Simulation summary

At the HSE06 on r²SCAN geometries level, a Ga atom (neighbours O at 1.84, 1.85 and 1.85 Å; H at 1.56 Å; nearest metal Ga at 2.96 Å; 1.56 Å from the defect) at interstitial H (charge -1; as H on metal; nearest metals Ga at 1.6 Å, Zn at 1.8 Å, Ga at 3.1 Å, In at 3.2 Å and Ga at 3.3 Å) in amorphous InGaZnO_x (In/Ga/Zn molar ratio 1/3/2) (remark: such values missed their lab check; a learned potential made the glass; usually not the lowest form at this charge; the sign means little, as η is near 1) shows a ⁷¹Ga quadrupolar coupling constant C_Q of 22.7 MHz and a η (EFG) of 0.92.
According to r²SCAN+rVV10, the AbC/AcB structure of antiparallel (AP) bilayer CdBr2 (stacking order: bottom → top, anions: uppercase) has a vertical distance between the nearest atomic planes of adjacent layers of 3.181 Å, an ω_shear (rigid layers) of 13.3 cm^-1 and a layer-breathing phonon frequency with the layers treated as rigid of 26.3 cm^-1.
According to ωB97X-D3(BJ), gaseous MgCpPh⁺ (doublet, cation of: (cyclopentadienyl)(phenyl)magnesium) has a ZPE of 4.764 eV.
At the HISS level, an O vacancy with added H near the interface of amorphous HfO2 on amorphous SiO2 (2.7 Å into the amorphous HfO2 from interface 1) (remark: one site in one model; includes a wider rearrangement of the stack; a lower structure may be missing; the passivant doesn't stay bonded at the defect; not checked against measurements) shows a dissociation energy for release of a free H atom, defect charge q = +2 in both initial and final states of 1.03 eV.
According to PBEsol ΔSCF on r²SCAN geometries, yttrium on the titanium site complexed with aluminum on the titanium site (Y_{Ti}–Al_{Ti}) in anatase titania (I4_1/amd) (charge 0, atom: Al with 6 O at 1.80 to 2.02 Å, part of the defect) (remark: such values missed their lab check, which had only other elements) has an Al 2p XPS chemical shift vs. Al on the Ti site (q = -1) of 0.35 eV.
According to LAK on r²SCAN geometries, an O atom (bonded to 1 In, 1 Ga and 1 Zn at 1.83 to 2.10 Å) in amorphous In-Ga-Zn oxide (In:Ga:Zn = 2:1:2) (defect-free, quenched sample 7) (remark: such values missed their lab check; a learned potential made the glass) has a ¹⁷O quadrupole coupling C_Q (eQV_zz/h) of 5.00 MHz.
At the HSE level, the vanadium substitutional V_Sn in free-standing ML 1T-SnS2 (remark: a hybrid suits the metal reservoir poorly; not checked against measurements) shows a neutral defect formation energy referenced to bcc V and α-Sn of -1.19 eV.
At the LC-ωPBE level, a regular Si-O bond near the interface of SiO2 on GaN(1-100) (1.3 Å into the amorphous SiO2 from interface 1, total charge 0, reaction: among the atoms of Si-O + a free H atom, a step that forms O-H) (remark: one path at one site in one model; not checked against measurements) shows an energy of the initial state relative to the neutral site alone and an isolated H atom of 0.14 eV.